According to MACE-MPA-0 (machine-learned potential), Mn2WNb (space group Pm-3m, #221) has a bulk modulus K of 256 GPa.

According to PBEsol+D3(BJ), PbBa2S3 (space group P-3m1, #164) has a bulk modulus K of 58 GPa.